Computed values

Within DFT-PBE, Ir substituting for Ni in C15 HfNi2 (space group Fd-3m) (1 in 16) is found to have a lattice parameter along the a axis of 6.954 Å, an average nearest-neighbor distance at the 6-coordinate dopant site of 2.529 Å and a ΔV_atom/V_atom of 1.332 %.